{"compound": "hexagonal Co6LaGe4", "space_group": "#187", "method": "r2SCAN", "d ln M/d ln V": 4.16, "modulus of hydrostatic compression [GPa]": 117}
{"compound": "orthorhombic Li4I2BrCl", "space_group": "#31", "method": "r2SCAN+rVV10", "calculated smallest direct band-gap energy E_g,dir [eV]": 4.97, "calculated E_g (with SOC) [eV]": 4.77}
{"compound": "Sc2GaAl", "space_group": "Pmma", "method": "r2SCAN", "absorption cross section per unit volume of a small sphere in water from 400 to 700 nm [μm²/μm³]": 13, "absorption cross section per unit volume of a small sphere in water from 700 to 1350 nm [μm²/μm³]": 3.0}
{"compound": "hexagonal RhU2Si3", "space_group": "#191", "method": "r2SCAN", "N_6d(E_F) of U in states/(eV·U atom)": 0.41, "N_5f(E_F) of U in states/(eV·U atom)": 1.80, "N_4d(E_F) of Rh in states/(eV·Rh atom)": 0.43, "N_3p(E_F) of Si in states/(eV·Si atom)": 0.14}
{"compound": "cubic Ag2CuMg", "space_group": "#225", "method": "r2SCAN", "wavelength of the dip in R(λ) [nm]": 410, "dip reflectance [%]": 38}
{"compound": "orthorhombic ZnTiZrN", "space_group": "#63", "method": "r2SCAN", "D(E_F) [per eV per atom]": 0.50}
{"compound": "tetragonal RhNiSrAs2", "space_group": "#119", "method": "r2SCAN", "Sr-site V_zz [×10²¹ V/m²]": -1.66, "quadrupole asymmetry parameter for strontium": 0.00, "unsigned quadrupole coupling constant (QCC) of Sr [MHz]": 12.3, "Sr NQR frequency ν_NQR (highest line) [MHz]": 2.05, "Ni-site V_zz [×10²¹ V/m²]": 1.73, "quadrupole asymmetry parameter for nickel": 0.00}
{"compound": "ScAgSn", "space_group": "P-62m", "method": "r2SCAN", "N_3d(E_F) of Sc in states/(eV·Sc atom)": 0.40, "N_4d(E_F) of Ag in states/(eV·Ag atom)": 0.018, "N_5s(E_F) of Sn in states/(eV·Sn atom)": 0.003, "N_5p(E_F) of Sn in states/(eV·Sn atom)": 0.084}